DFT results

Q: What does PET-OMat-S+D3(BJ) (machine-learned potential) give for the (110) surface of CaB6 [Pm-3m] (14.7 Å film)?
A: The surface energy σ is 3.19 J/m^2.

Task: estimate the DFT-PBEsol result for ordered InGaMg0.5Cd0.5O4 [Cm].
Answer: mass density 6.130 g/cc, ⟨dNN⟩ 2.010 Å, cell parameter a 17.60 Å, b lattice parameter 3.359 Å, c lattice constant 5.844 Å and β (conventional cell) 96.43 degrees